compound; symmetry; case; theory; lowest static frequency in the superlattice at 300 K by SCPH in a learned potential [cm⁻¹]; static frequency of the softest mode that doubles the cell at 300 K by SCPH in a learned potential [cm⁻¹]; anharmonicity σ, with zero-point motion, at 300 K by SCPH in a learned potential; vibrational free energy at 300 K by SCPH in a learned potential [meV per atom]; temperature from which it is stable by SCPH in a learned potential [K]; anharmonicity σ, without zero-point motion, at 300 K by SCPH in a learned potential
scandium nickel borocarbide; #139; temperature: 300; PET-MAD, anharmonic (SCPH), on a structure that the potential relaxed and DFT didn't; 86; 86; 0.23; 52.3; 0.0; 0.21